Calculated properties

gas-phase ligand exchange SiH2I2 + Al(N(CH3)2)3 → SiHI2N(CH3)2 + AlH(N(CH3)2)2 by transition-state theory with Eckart tunneling on ωB97M-V//ωB97X-D3(BJ) (remark: not checked against measurements; part of the path wasn't followed, so the barrier may be higher; a far lower saddle may exist; overstated, as the saddle lies below the reactants) → log10 of the ratio of reaction rate to collision rate at 100 °C in the high-pressure limit -5.4, log10 of the ratio of reaction rate to collision rate at 200 °C in the high-pressure limit -5.6, log10 of the ratio of reaction rate to collision rate at 300 °C in the high-pressure limit -5.7, log10 of the ratio of reaction rate to collision rate at 400 °C in the high-pressure limit -5.8
reaction Al(C2H5)(Cp)* → Al(C2H5)* + (Cp)* on Al-terminated NiAl(100) by harmonic transition-state theory on r²SCAN+rVV10//rev-vdW-DF2 (remark: the same calculation in rev-vdW-DF2 missed its lab check on barriers) → log10 of the site-normalized backward rate constant in s⁻¹ at unit coverages, 300 °C -1.1
wurtzite GaN, oxygen atom occupying a nitrogen lattice site adjacent to a gallium vacancy (O_{N}–V_{Ga}), net spin moment: 2 μB for charge 0, 1 μB for charge -1 by r2SCAN meta-GGA (remark: the spin is unsure; such values missed their lab check) → Franck–Condon energy EFC in final charge state 0, from the ground-state geometry of initial charge state -1 0.36 eV, Huang–Rhys factor on the q = 0 potential energy surface, starting from the q = -1 structure 9.0, energy of the effective phonon mode at charge 0, 1D configuration coordinate for the 0/-1 transition 30 meV, Franck–Condon energy EFC in final charge state -1, from the ground-state geometry of initial charge state 0 0.37 eV, Huang–Rhys factor on the q = -1 potential energy surface, starting from the q = 0 structure 7.9, energy of the effective phonon mode at charge -1, 1D configuration coordinate for the 0/-1 transition 35 meV
reaction Ru(CH2CHCHCH2)(PhEt)* → Ru(CH2CHCHCH)(PhEt)* + H* on Ru(0001) precovered with 7.5 CO per nm², 1.59 nm² cell, PhEt: ethylbenzene by harmonic transition-state theory on optB88-vdW//rev-vdW-DF2 (remark: the same calculation in rev-vdW-DF2 missed its lab check on clean surfaces' barriers; may be too fast, as any rise to the separated fragments isn't counted) → log10 of the reactive sticking coefficient at 300 °C, neglecting site blocking by the layer 0.0